{"compound": "BAs:Be ([Be] = 10^18.45 cm⁻³, growth temperature 900 °C, anion share 1)", "method": "r²SCAN", "remark": "an upper limit", "log₁₀ of the concentration of compensating charges in cm⁻³": 12}